r2SCAN predicts that AuNdSb (P6_3/mmc) has a mean Bader charge on neodymium atoms of 1.63 e, a mean Bader charge on gold atoms of -0.95 e and a mean Bader charge on antimony atoms of -0.68 e.
r2SCAN predicts that BaF6HgLi (P312) has a mean Bader charge on lithium atoms of 0.92 e, a mean Bader charge on barium atoms of 1.77 e, a mean Bader charge on mercury atoms of 1.55 e and a mean Bader charge on fluorine atoms of -0.71 e.
r2SCAN predicts that GeIn7O8Rh (F-43m) has a mean Bader charge on indium atoms of 1.31 e, a mean Bader charge on rhodium atoms of -1.12 e, a mean Bader charge on germanium atoms of 2.42 e and a mean Bader charge on oxygen atoms of -1.31 e.
r2SCAN gives PdRhSr4 (C2/c) a mean Bader charge on strontium atoms of 1.07 e, a mean Bader charge on rhodium atoms of -2.05 e and a mean Bader charge on palladium atoms of -2.22 e.
r2SCAN gives Cu2RhY8 (C2/m) a mean Bader charge on yttrium atoms of 1.08 e, a mean Bader charge on rhodium atoms of -3.39 e and a mean Bader charge on copper atoms of -2.63 e.
r2SCAN predicts that Ba2YbAmO6 (C2/m) has a mean Bader charge on barium atoms of 1.58 e, a mean Bader charge on ytterbium atoms of 2.13 e, a mean Bader charge on americium atoms of 2.40 e and a mean Bader charge on oxygen atoms of -1.28 e.
r2SCAN+U gives KNiPO4·H2O (Pmn2_1) a mean Bader charge on potassium atoms of 0.88 e, a mean Bader charge on nickel atoms of 1.39 e, a mean Bader charge on hydrogen atoms of 0.63 e, a mean Bader charge on phosphorus atoms of 3.85 e and a mean Bader charge on oxygen atoms of -1.48 e.
r2SCAN gives AlWZr (R-3m) a mean Bader charge on zirconium atoms of 1.35 e, a mean Bader charge on tungsten atoms of -1.59 e and a mean Bader charge on aluminum atoms of 0.24 e.
r2SCAN gives Ca3Gd4O9 (R3) a mean Bader charge on calcium atoms of 1.57 e, a mean Bader charge on gadolinium atoms of 2.07 e and a mean Bader charge on oxygen atoms of -1.44 e.
r2SCAN+rVV10 predicts that IrNb2S6 (C2/m) has a mean Bader charge on iridium atoms of 0.42 e, a mean Bader charge on niobium atoms of 1.93 e and a mean Bader charge on sulfur atoms of -0.71 e.
r2SCAN+rVV10 gives Nb2CTeSe (P3m1) a mean Bader charge on niobium atoms of 1.56 e, a mean Bader charge on carbon atoms of -1.89 e, a mean Bader charge on tellurium atoms of -0.47 e and a mean Bader charge on selenium atoms of -0.77 e.
r2SCAN predicts that Pd8Ta (I4/mmm) has a mean Bader charge on tantalum atoms of 1.72 e and a mean Bader charge on palladium atoms of -0.22 e.
r2SCAN gives NRh2Ti6 (P2_1/c) a mean Bader charge on titanium atoms of 1.17 e, a mean Bader charge on rhodium atoms of -2.49 e and a mean Bader charge on nitrogen atoms of -1.94 e.
r2SCAN+rVV10 predicts that La6MnSb15 (Imm2) has a mean Bader charge on lanthanum atoms of 1.53 e, a mean Bader charge on manganese atoms of 0.56 e and a mean Bader charge on antimony atoms of -0.65 e.
r2SCAN+rVV10 gives Br5Cs2FTc (I4mm) a mean Bader charge on cesium atoms of 0.86 e, a mean Bader charge on technetium atoms of 1.62 e, a mean Bader charge on bromine atoms of -0.53 e and a mean Bader charge on fluorine atoms of -0.67 e.
r2SCAN gives Al8LaPd4 (I4/mmm) a mean Bader charge on lanthanum atoms of 1.35 e, a mean Bader charge on palladium atoms of -2.17 e and a mean Bader charge on aluminum atoms of 0.92 e.